{"formula": "IrO12RhY5", "sg": "C2", "xc": "DFT-PBEsol", "calculated band gap [eV]": 0.0}
{"formula": "BiCu2K4Sb", "sg": "Amm2", "case": "substitutional Hg impurity at the Cu site, on 1 of 8 sublattice sites", "xc": "MACE-MPA-0 (machine-learned potential)", "substitution energy [eV]": -0.2}